Simulation summary

RPBE predicts that the NiZnSb (001) surface (space group P4/nmm, tetragonal) has an energy of carbon adsorption with the revised Perdew–Burke–Ernzerhof (RPBE) functional of 3.85 eV, a RPBE-calculated adsorption energy E_ads for CH3 of 0.96 eV and a ΔE(*C) − ΔE(*CH3) (GGA-RPBE) of 2.89 eV.
RPBE gives the Cr3Mn10Si5 (001) surface (space group I4mm, tetragonal) (slab: large) an energy of carbon adsorption with the revised Perdew–Burke–Ernzerhof (RPBE) functional of 1.76 eV, an energy of oxygen adsorption with the revised Perdew–Burke–Ernzerhof (RPBE) functional of -0.21 eV and a RPBE adsorption energy difference E_ads(C) − E_ads(O) of 1.97 eV.
RPBE gives Mg14Rh6IrCu21 (space group P1, triclinic) (remark: +2.09 eV and +2.18 eV on other faces) an energy of carbon adsorption with the revised Perdew–Burke–Ernzerhof (RPBE) functional of 2.71 eV.
RPBE gives the (001) surface of MnNi23Sn8 (space group Amm2) an energy of carbon adsorption with the revised Perdew–Burke–Ernzerhof (RPBE) functional of 1.69 eV, an energy of oxygen adsorption with the revised Perdew–Burke–Ernzerhof (RPBE) functional of 0.16 eV and a RPBE adsorption energy difference E_ads(C) − E_ads(O) of 1.53 eV.